## Pt2Au19Cu14 (space group P-1), middle pair
DFT (LDA) results
remark: doubtful: it includes the strain energy of another functional's geometry
binding energy Eb of the defect pair (negative for attraction): 0.236 eV